First-principles data

| crystal | symmetry | case | functional | result |
|---|---|---|---|---|
| WMoS₂Se₂ | P3m1 | under biaxial strain of -3.6% in the (0001) plane | PBE+D3(BJ) | cell length a 3.099 Å; unit-cell parameter c 25.17 Å; density 7.962 g/cm^3; ⟨dNN⟩ 2.438 Å; minimum first-shell coordination distance d_min of Mo 2.381 Å; distance from Mo to its farthest first-shell neighbor 2.506 Å |
| K₂TaNbO₆ | P4/mmm | under biaxial strain of +1% in the (110) plane | PBEsol | cell length a 3.995 Å; unit-cell parameter c 8.056 Å; density 5.787 g/cm^3; ⟨dNN⟩ 2.161 Å; minimum first-shell coordination distance d_min of K 2.801 Å; distance from K to its farthest first-shell neighbor 2.848 Å |